With r2SCAN meta-GGA, we obtain for a pair of substitutional Mn and Cl atoms on the Cu sublattice of copper (Cu) in Fm3̄m (108-site cell, d_pair = 2.45 Å, site-to-site distance 2.53 Å, 4 host neighbors in common) a magnetic moment on the Mn atom of 3.95 μB and a magnetic moment on the Cl atom of 0.02 μB.